DFT results

- amorphous InGaZnO4 of low density (4.75 g/cm³), In atom (bonded to 4 O; 3.88 Å from the defect) at interstitial H (charge -1; as a hydroxyl; nearest metals Zn at 2.6 Å, In at 2.8 Å, In at 2.8 Å, Zn at 2.9 Å and Zn at 3.1 Å): DFT (r2SCAN) (remark: not checked against measurements; a learned potential made the glass; it may ionize in a larger cell; metals trap two of the electrons, and in HSE06 such forms are almost never as stable as charge +1; without the cell's charged background, about 0.2 eV higher per unit of positive charge; with the core hole its sign may differ) initial-state indium 1s core-electron binding energy minus its mean value in the film without defects 0.19 eV, initial-state contribution to the In 1s binding energy shift, referenced to the same atom with no defect present -0.03 eV